α-cristobalite SiO2(101) with 4.9 single silanols per nm², N atom (in C8H23HfN4; bonded to 2 C and Hf; one of 2 alike) of the adsorbed product of the step O-Hf(NEtMe)3* + Me2NNH2 → O-Hf(NEtMe)2(NHNMe2)* + HNEtMe (earlier: Hf(NEtMe)4 binds at O-H and loses NEtMe as HNEtMe), coverage 0.61 per nm²; HSE06 ΔSCF on r2SCAN+rVV10 geometries (remark: not checked against measurements; the product may have lower forms); N 1s core-level shift relative to N bonded to 2 C and one Hf in gas-phase Hf(NEtMe)4: -0.16 eV